P_N in wurtzite indium(III) nitride (P63mc) (neutral, 1e20 defects/cm³) was studied in PBEsol (partly with r2SCAN force constants) + T-matrix and Boltzmann transport (remark: the same calculation in r2SCAN missed its lab check; the host's gap nearly or wholly closes in this functional), where its lattice thermal conductivity at 300 K (perpendicular to c) equals 63.5 W/(m K) and its lattice thermal conductivity at 300 K (along c) equals 68.0 W/(m K).
As_Mg in rock-salt magnesia (charge +3, no free-carrier scattering, 1e20 defects/cm³) was studied in HSE06 (partly with r2SCAN force constants) + T-matrix and Boltzmann transport (remark: the same calculation in r2SCAN missed its lab check on dopants that give free carriers; the defect's scattering is probably a little low), where its lattice thermal conductivity at 300 K (with only the defect's force-constant change) equals 44.2 W/(m K).